DFT results

With r²SCAN+D3(BJ)-ATM, we obtain for the (100) surface of SnTe5 (P2/m) (21.9 Å film) an E_vac − E_F of 5.26 eV. With HSE, we obtain for Mg7ZnO8 (Cm) a calculated max. energy gap near E_F of 4.628 eV and a calculated gap between the highest occupied and lowest unoccupied levels of 4.628 eV. With GGA-PBEsol, we obtain for Ag8Cu (P-1) (remark: without LO-TO splitting) an ω_max(Γ) of 179 1/cm. Calculations on a neutral vacant Nb site in CaTiNbIr2 (I-4m2) (25-atom cell, from the pure elements) with r²SCAN yield a formation energy E_f of 3.08 eV. Calculations on the (110) surface of NbRhAl2 (P4/mmm) (8.3 Å film) with HSE yield a calculated band-gap energy of 0.00 eV. With WC, we obtain for the (001) surface of La5Pt2 (C2/c) (7.2 Å film) a density of electronic states g(E) within roughly 0.2 eV on either side of the Fermi level of 1.138 states/eV per atom. With HSE, we obtain for the (110) surface of WAgCu (I4mm) (13.5 Å film) a calculated band-gap energy of 0.00 eV. With SOGGA, we obtain for a neutral vacant Ba site (site 2 of 2) in Ba3Ti2PbO9 (P-3m1) (30-atom cell) (remark: doubtful: the moment doesn't fit the electron count, so bands are partly filled on this k-mesh) a calculated max. energy gap near E_F of 1.712 eV and a calculated gap between the highest occupied and lowest unoccupied levels of 0.000 eV. With r²SCAN, we obtain for the (110) surface of HfPd2Au (P4/mmm) (12.1 Å film) a calculated band-gap energy of 0.00 eV. With BEEF-vdW, we obtain for Y4As3Te (P6_3/mmc) a density of electronic states g(E) within roughly 0.4 eV on either side of the Fermi level of 0.263 states/eV per atom. With revTPSS, we obtain for Mg2AlGa3Te8 (C2) (remark: doubtful: it includes the strain energy of another functional's geometry) an enthalpy of formation of -0.50 eV/atom. Calculations on Au substituting for Ag in Sr3Pd7Ag2 (C2/m) (1 in 6) with DFT-LDA yield a density of electronic states g(E) within roughly 0.4 eV on either side of the Fermi level of 0.433 states/eV per atom.